1. BaHgTl (P63/mmc): DFT (r2SCAN) net moment 0.00 μB per atom
2. Cs2PrSbSe (C2/m): DFT-PBE (remark: 4f moments left out) net moment 0.00 μB per atom
3. Ca3Fe2O5 (P1): r2SCAN+U net moment 0.40 μB per atom
4. Ta4As2Te3 (R3m): r2SCAN+rVV10 net moment 0.00 μB per atom
5. CdAs (P21/c): r2SCAN+rVV10 net moment 0.00 μB per atom
6. Cs2Li3GaO4 (Ibam): hybrid DFT (HSE06) net moment 0.00 μB per atom
7. U3Os3Sb4 (I-42d): r2SCAN+rVV10 net moment 0.24 μB per atom
8. La2O2(CN2) (lanthanum dioxymonocyanamide) (P-3m1): DFT (r2SCAN) net moment 0.00 μB per atom
9. Rb2UO4 (rubidium uranate) (I4/mmm): DFT (r2SCAN) net moment 0.00 μB per atom
10. CsCuF3 (C2/c): hybrid DFT (HSE06) net moment 0.20 μB per atom
11. W4Co3B2 (Cmmm): DFT (r2SCAN) net moment 0.00 μB per atom
12. MgMnCl4 (P2/m): r2SCAN+rVV10 net moment 0.00 μB per atom